Formula & Symmetry & Case & Theory & Remark & Result \\
\hline
GdOSi & R-3m & Gd-155 Moessbauer spectrometry & r2SCAN & - & isomer shift against a source in SmPd3 (Gd) 0.51 mm/s; quadrupole coupling (Gd) 2.19 mm/s; field gradient Vzz (Gd) 4.98 ×10²¹ V/m²; field gradient's asymmetry (Gd) 0.01 \\
MgPuS₅Sr₂ & Cmc2₁ & - & r2SCAN & - & formation energy -2.0 eV per atom \\
CaNiIn & Pnma & - & r2SCAN & - & resistivity times mean free path along worst axis 21.5 ×10⁻¹⁶ Ω m² \\
AlCaIr₂Ta & I-4m2 & - & r2SCAN & metallic, and in good metals electrons carry most of the heat & electronic thermal conductivity by Wiedemann Franz at 300 K 17 W/(m K); bulk over shear modulus 3.78; longitudinal sound speed 4.28 km/s; transverse sound speed 1.89 km/s; mean sound speed 2.13 km/s; Debye temperature 237 K; minimum lattice thermal conductivity 0.62 W/(m K) \\
ScSn2 & Cmmm & - & r2SCAN & - & absorption of a small sphere in water (400 to 700 nm) 12 μm²/μm³; absorption of a small sphere in water (700 to 1350 nm) 4.5 μm²/μm³ \\
Au₂Si₂Yb & I4/mmm & - & r2SCAN & - & states at the Fermi level per eV per atom of its element (Yb 5d) 0.32; states at the Fermi level per eV per atom of its element (Yb 4f) 0.87; states at the Fermi level per eV per atom of its element (Au 5d) 0.086; states at the Fermi level per eV per atom of its element (Si 3p) 0.23 \\
AgO₃Se & P2₁/m & - & r2SCAN+rVV10 & - & states at the Fermi level per eV per atom of its element (Ag 4d) 0.63; states at the Fermi level per eV per atom of its element (Se 4p) 0.13; states at the Fermi level per eV per atom of its element (O 2p) 0.27 \\
corundum-type S₃Tm₂ & - & - & r2SCAN & - & elastic constant (C11) 125 GPa; elastic constant (C12) 68.8 GPa; elastic constant (C13) 59.7 GPa; elastic constant (C33) 115 GPa; elastic constant (C44) 39.3 GPa; elastic constant (C14) -3.3 GPa \\
Ti2GaN & R-3m & - & r2SCAN & - & nearest neighbours (Ti–N) 2.08 Å; nearest neighbours (Ti–Ga) 2.78 Å \\
MnO₁₂P₄ & P2₁ & - & r2SCAN+U & - & elastic constant (C44) 22.3 GPa; elastic constant (C55) 27.8 GPa; elastic constant (C66) 35.9 GPa; elastic constant (C15) 15.0 GPa; elastic constant (C25) -2.7 GPa; elastic constant (C35) 11.4 GPa \\
MgPt₃Sb₄Sr₂ & P-4m2 & - & r2SCAN & - & mean Bader charge (Sr) 1.45 e; mean Bader charge (Mg) 1.57 e; mean Bader charge (Pt) -1.20 e; mean Bader charge (Sb) -0.22 e \\
TbRu4P12 & Im-3 & - & r2SCAN & - & mean Bader basin volume (Tb) 16.1 Å³; mean Bader basin volume (Ru) 15.0 Å³; mean Bader basin volume (P) 15.4 Å³ \\
Cs₂S₆Y₂Zr & C2/m & - & r2SCAN+rVV10 & - & energy above hull 0.0 meV/atom; cohesive energy 5.25 eV/atom; density 3.71 g/cm³ \\
Cl₄CsF & C2/m & - & r2SCAN+rVV10 & - & energy above hull 63 meV/atom; cohesive energy 2.25 eV/atom; density 2.53 g/cm³ \\
Br₂Cs₃I₃Na₂ & I4/mmm & - & r2SCAN+rVV10 & - & mean Bader charge (Cs) 0.83 e; mean Bader charge (Na) 0.86 e; mean Bader charge (I) -0.82 e; mean Bader charge (Br) -0.87 e \\
AsMoNaO₆ & Pca2₁ & - & r2SCAN & - & electron density of states mass 3.5 m_e; effective density of conduction states at 300 K 1.7e+20 per cm³; distance to the next conduction band 0.00 eV; hole mass 8.4 m_e; hole density of states mass 7.8 m_e; effective density of valence states at 300 K 5.5e+20 per cm³ \\
CaGaLiP₂ & C2/m & - & r2SCAN & - & mean Bader basin volume (Li) 3.4 Å³; mean Bader basin volume (Ca) 14.9 Å³; mean Bader basin volume (Ga) 15.0 Å³; mean Bader basin volume (P) 33.9 Å³ \\
Ba4CePd3O12 & C2/m & - & r2SCAN & - & electrons per atom (filled shells, Ba 5p) 5.9; band centre from the valence band top (filled shells, Ba 5p) -11.13 eV; electrons per atom (filled shells, Ce 5d) 1.6; band centre from the valence band top (filled shells, Ce 5d) -3.03 eV; electrons per atom (filled shells, Ce 4f) 1.0; band centre from the valence band top (filled shells, Ce 4f) -1.57 eV \\
Ga₂Pd₂Sm & I4/mmm & - & r2SCAN & - & interband ε2 (3 eV) 6.9; interband ε2 (5 eV) 8.0 \\
Br₂Cl₄Cs₂Mo & I4/mmm & - & r2SCAN+U+rVV10 & - & energy above hull 0.0 meV/atom; density 3.93 g/cm³ \\
Sr2ZnMoO6 & C2/m & - & r2SCAN & - & hole mass (along b) 0.80 m_e; hole mass (at 3° from c) 0.96 m_e; hole mass (at 3° from the normal to the bc plane) 1.4 m_e \\
CaLa₃O₁₂Ti₄ & Pm & - & r2SCAN+U & - & field gradient Vzz (Ca) -2.58 ×10²¹ V/m²; field gradient's asymmetry (Ca) 0.20; quadrupole coupling size (Ca) 2.55 MHz; highest NQR line (Ca) 0.544 MHz \\
LaMg₂Y & P4/mmm & - & r2SCAN & - & nearest neighbours (La–Mg) 3.37 Å; nearest neighbours (Y–Mg) 3.37 Å \\
TlSeO4 & R-3 & - & HSE06 & - & theoretical least direct gap 3.96 eV; theoretical band gap with spin-orbit coupling 3.14 eV; theoretical least direct gap with spin-orbit coupling 3.97 eV \\